DFT results

Mg₄Pt₃AuGa₂ in No. 5, (001) biaxial strain, ε = +3% by DFT (r2SCAN) → density of states N(E) averaged over approximately EF ± 0.2 eV 0.287 states/eV per atom, energy relative to the unstrained structure 16.00 meV/atom, average of the two in-plane principal stresses (tension taken as positive) 4.665 GPa